compound, space group, case, functional, remark, substitution energy [eV]
MgO (magnesium monoxide), -, "Na(Mg), 1 in 16", DFT-LDA, -, 4.8
tetragonal Ru5NiAl6, "P4/mmm, tetragonal", "Fe(Ru) (site 3 of 3), 1 in 20", r2SCAN+rVV10, -, 0.9
1T-hafnium(IV) telluride, "P-3m1, trigonal", "Mg(Hf), 1 in 9", SOGGA, doubtful: it includes the strain energy of another functional's geometry, 1.4
brownmillerite C2A, -, "Ta(Ca), 1 in 8", BEEF-vdW, doubtful: it includes the strain energy of another functional's geometry, 6.5
Cs3As2Cl9, P-3m1, "Rb substituting for Cs (site 2 of 2), 1 in 6", DFT-LDA, doubtful: it includes the strain energy of another functional's geometry, 0.3
trigonal YInSe3, "P3m1, trigonal", "Te(Se) (next to 1 In), 1 in 27", r2SCAN+rVV10, -, 0.9
TiTaPtAl3, Amm2, "Au substituting for Pt, 1 in 6", MACE-MPA-0 (machine-learned potential), -, 1.0
tetragonal pentamolybdenum trisilicide, -, "Al(Si) (next to 8 Mo and 2 Si), 1 in 18", PET-OMAD-S (machine-learned potential), -, 0.8
tetragonal Li2VF6, "P42/mnm, tetragonal", "Pb(Li), 1 in 8", HSE06 hybrid DFT, doubtful: it includes the strain energy of another functional's geometry, 2.9
tetragonal Y2MnPt3Si4, "P-4m2, tetragonal", "Mg(Mn), 1 in 4", PET-OMat-S (machine-learned potential), -, 0.0
RbFeSe2, C2/c, "Cl substituting for Se, 1 in 16", PET-OMat-S (machine-learned potential), -, -1.0
cubic TiNbFe4, "F-43m, cubic", "Co(Fe), 1 in 16", mBEEF, doubtful: it includes the strain energy of another functional's geometry, -0.1
trigonal Ag2Cu, "P3m1, trigonal", "Au(Ag) (site 6 of 6), 1 in 24", HSE06 hybrid DFT, -, -0.3
rhombohedral MgZn7O8, "R3m, rhombohedral", "Ni(Zn) (site 4 of 7), 1 in 21", HSE06 hybrid DFT, doubtful: it includes the strain energy of another functional's geometry, 0.7
Mo2CrMn3, R-3m, "V substituting for Cr, 1 in 4", HSE06 hybrid DFT, -, -1.6
orthorhombic Mg2LaNbN4, "Pmn21, orthorhombic", "Pr(La), 1 in 4", SevenNet-l3i5 (machine-learned potential), -, 0.3
Ba2PbB6O12, R-3, "Sr substituting for Ba, 1 in 4", DFT (PBEsol), -, 0.1
tetragonal NaAgIn2Te4, "I-4, tetragonal", "Zn(Ag), 1 in 4", HSE06 hybrid DFT, doubtful: it includes the strain energy of another functional's geometry, 0.5
rhombohedral Co2AuSi4, "R-3m, rhombohedral", "Ge(Si) (10-fold site), 1 in 16", MS2, doubtful: it includes the strain energy of another functional's geometry, 0.4
ilmenite magnesium titanium trioxide, -, "Te(Ti), 1 in 8", r2SCAN meta-GGA, -, 8.5
trigonal Cd4Zn2Se5Te, "P3m1, trigonal", "Br(Se) (site 2 of 5), 1 in 15", r2SCAN meta-GGA, -, 1.0
PdNiAu2Sn4, P2/m, "Ge substituting for Sn (6-fold site), 1 in 16", BEEF-vdW, doubtful: it includes the strain energy of another functional's geometry, 0.4
chalcopyrite cadmium germanium diarsenide, -, "Lu(Cd), 1 in 8", PET-OMat-S (machine-learned potential), -, -1.1
tetragonal Pd9CuBi2, "P4/mmm, tetragonal", "Pb(Bi), 1 in 4", MACE-MPA-0 (machine-learned potential), -, 0.0
tetragonal W2B (tungsten hemiboride), "I4/mcm, tetragonal", "F(B), 1 in 8", r2SCAN meta-GGA, -, 3.7
rhombohedral YAu4Zn3, "R-3m, rhombohedral", "Sc(Y), 1 in 4", r2SCAN meta-GGA, -, 0.6
tetragonal Co2ZrSi2, "I4/mmm, tetragonal", "Ge(Co), 1 in 10", PET-OMat-S (machine-learned potential), -, 2.3
monoclinic Ba2BiNbO6, "C2/m, monoclinic", "Sn(Bi), 1 in 4", r2SCAN meta-GGA, -, 0.0
B1 cadmium monosulfide, -, "Er(Cd), 1 in 16", OFR2, doubtful: it includes the strain energy of another functional's geometry, -3.3
Zr3NbCu2, P4/mmm, "Sc substituting for Nb, 1 in 4", PET-MAD-S 1.6 (machine-learned potential), -, 0.1
zircon lutetium vanadate, -, "Pb(Lu), 1 in 6", DFT (PBEsol), -, 7.9
Y5Al3C4, P4/mbm, "Si substituting for C (next to 1 Al), 1 in 16", DFT (PBEsol), -, 1.7